Calculated properties

compound; space group; case; functional; remark; substitutional energy [eV]
CdZn₂S₂Te; Imm2, No. 44; Br-for-Te substitution, 1 in 5; AM05; doubtful: it includes the strain energy of another functional's geometry; 0.19
In₂Al₄N₅As; P3m1, No. 156; Ga-for-In substitution (site 1 of 2), 1 in 6; optB86b-vdW; doubtful: it includes the strain energy of another functional's geometry; -1.40
MgTi₂Ir₂Co₂Al; P4̄m2, No. 115; Cd-for-Al substitution, 1 in 4; r²SCAN; -; 2.60
NiAs-type SnCu; P6₃/mmc, No. 194; Mg-for-Sn substitution, 1 in 16; PET-OMat-S (machine-learned potential); -; -0.20
Pb₈S₃Se₃Te₂; Pm, No. 6; Sn-for-Pb substitution (site 1 of 8), 1 in 16; TM; doubtful: it includes the strain energy of another functional's geometry; 0.36
intermetallic Fe₄Pt; I4/m, No. 87; Co-for-Pt substitution, 1 in 5; PBEsol; -; 0.30
ZnGaAlSe3Te; P1; Sb substituting for Te, 1 in 5; r²SCAN; -; 1.47
BaGe₇P₁₂; R3̄, No. 148; Pb-for-P substitution (site 1 of 2), 1 in 24; r2SCAN+rVV10; -; 1.39
CuSbTe; P213; S substituting for Te, 1 in 8; PET-OMAD-S (machine-learned potential); -; -0.16
monoclinic YNbO₄; -; Pb-for-Y substitution, 1 in 4; LDA; doubtful: it includes the strain energy of another functional's geometry; 8.17
AlB2-type MoB₂; -; Sc-for-Mo substitution, 1 in 8; HSE06; doubtful: it includes the strain energy of another functional's geometry; -3.33
palladium silicide Pd₂Si; P31m, No. 157; Cu-for-Pd substitution (4-fold site), 1 in 18; PBEsol; -; 0.87
silver copper gallium sulfide AgCu₂GaS₄; I4̄2m, No. 121; Cl-for-S substitution, 1 in 16; SOGGA11; doubtful: it includes the strain energy of another functional's geometry; -0.37
intermetallic Pt₂CuAl; P4/mmm, No. 123; Cd-for-Al substitution, 1 in 8; PET-OMat-S (machine-learned potential); -; 1.89
Ba2LaCu5S6; C2/m; Sb substituting for S (3-fold site), 1 in 12; PET-OMat-S+D3(BJ) (machine-learned potential); -; 2.20
intermetallic Be₁₂Au; I4/mmm, No. 139; Cd-for-Au substitution, 1 in 4; SevenNet-l3i5 (machine-learned potential); -; 1.10
SnSi2Ge3; Pmm2; Al substituting for Sn (site 2 of 2), 1 in 8; PBEsol; -; 0.04
Sr₂CuO₂Cl₂; I4/mmm, No. 139; I-for-Cl substitution, 1 in 10; r2SCAN+SOC; doubtful: it includes the strain energy of another functional's geometry; 1.66
SrGaSiH; P3m1; Al substituting for Ga, 1 in 9; PBEsol; -; 0.01
calcium lanthanum selenide CaLaSe₂; I4₁/amd, No. 141; P-for-Se substitution, 1 in 16; r²SCAN; -; 0.66
orthorhombic ZnSiN₂; -; Ni-for-Zn substitution, 1 in 8; HSE06; -; 0.59
barium palladium aluminum silicide BaPdAlSi₂; I4̄m2, No. 119; La-for-Ba substitution, 1 in 5; PBEsol; -; -1.17
kesterite-type Cu₂ZnSnSe₄; -; As-for-Sn substitution, 1 in 5; PET-OMat-S (machine-learned potential); -; 1.20
intermetallic WCo₈; I4/mmm, No. 139; Zn-for-Co substitution (next to 10 Co and 2 W), 1 in 24; PBEsol; -; 0.07
intermetallic HfZrAl₄; F4̄3m, No. 216; Nb-for-Zr substitution, 1 in 4; r²SCAN; -; 0.78
nickel boride Ni₂B; I4/mcm, No. 140; Fe-for-Ni substitution, 1 in 16; MACE-MPA-0 (machine-learned potential); -; 0.24
Cu3TaTe4; P-43m; Bi substituting for Te, 1 in 16; PBEsol; -; 1.72
Ba2Au; P-3m1; Cd substituting for Au, 1 in 9; HSE06; -; 1.36
AgZn2GaSe4; Pm; S substituting for Se (next to 1 Ga and 3 Zn), 1 in 16; r2SCAN+SOC; doubtful: it includes the strain energy of another functional's geometry; -0.08
chalcopyrite CuAlTe₂; -; Pt-for-Al substitution, 1 in 10; SevenNet-0 (machine-learned potential); -; 0.66
vanadium silicide V₃Si; C2, No. 5; Zn-for-Si substitution, 1 in 8; HSE06; doubtful: the cells may differ in a second way, such as a distortion that only some of them made, so their differences needn't come from the stated change; 2.69
Ti4TaAl5; P4/mmm; Ga substituting for Al (site 2 of 3), 1 in 20; r2SCAN-L; doubtful: it includes the strain energy of another functional's geometry; 0.10